First-principles data

Formula & Functional & Remark & Harmonic specific heat at 500 K [J/(g K)] & Harmonic specific heat at 600 K [J/(g K)] \\
\hline
a-SiO₂-B₂O₃-Al₂O₃-GeO₂ (molar ratio 39.2:18.2:16.9:25.7) & r2SCAN+rVV10 & a learned potential made the glass & 0.901 & 0.959 \\
a-Si₀.₆₁Y₀.₃₉O₁.₄₅N₀.₂₄ & r2SCAN+rVV10 & a learned potential made the glass & 0.708 & 0.746 \\